Simulation summary

We ran PBE+D2 on Ga4AsSb3 (R3m) and found that its mean density of states in a window of roughly ±0.4 eV centred on EF is 0.053 states/eV per atom.
We ran vdW-DF-C09 on a neutral In-on-Au antisite (next to 3 Ag, 6 Au and 2 In) in Au3AgIn (P3m1) (30-atom cell) (remark: doubtful) and found that its mean density of states in a window of roughly ±0.4 eV centred on EF is 0.356 states/eV per atom.